DFT results

GGA-PBEsol gives tetragonal BaEu<sub>4</sub>Cd (P4/mmm, #123) (with the lattice vectors of BaEu<sub>4</sub>Y) (remark: without LO-TO splitting) a highest zone-center phonon of 97 cm⁻¹.